DFT results

Calculations on cubic Cs2RbAsF6 (No. 225) (-2.4% equibiaxial strain in (110)) with DFT (PBEsol) yield an energy relative to the unstrained cell of 3.981 meV/atom and a mean in-plane stress, positive in tension of -1.355 GPa.

With MEAM (force field), we obtain for MnFeCo3Ni3 (P4mm) (+3.6% biaxial strain in the (001) plane, other dimensions held) an energy relative to the unstrained cell of 34.14 meV/atom and a mean in-plane stress, positive in tension of 12.39 GPa.